First-principles data

When the reaction O-Hf(C5H5)(NMe2)2* + O3 → O-Hf(C5H5)(NMe2)(NMeCH2-OOOH)* (oxidant's insertion; following O-H* + HfCp(NMe2)3 → O-Hf(C5H5)(NMe2)2* + HNMe2; the grafted Hf is bonded to one O of the surface) on α-cristobalite SiO2(101) with 4.9 single silanols per nm² (1.63 nm² cell) is calculated with r2SCAN+rVV10, the d_C-O (new bond, final state) is 1.47 Å and the d_H-O (new bond, final state) is 0.98 Å.